DFT results

Formula  Space group  Case  Theory  E_vac − E_F [eV]
hexagonal TiAl2(10-10) surface  P63/mmc, hexagonal  13.2 Å film  BEEF-vdW  4.3
SrIn2Bi  Pmmn  (100) surface, 4.9 Å film  r2SCAN  4.0